Compound; Method; Attenuation length at a wavelength of 30.4 nm from time-dependent DFT [nm]; Attenuation length at a wavelength of 58.4 nm from time-dependent DFT [nm]; TDDFT reflectance at 30.4 nm [%]; TDDFT reflectance at 58.4 nm [%]
spinel MgCr₂O₄; DFT (r2SCAN); 15.6; 7.4; 0.85; 9.7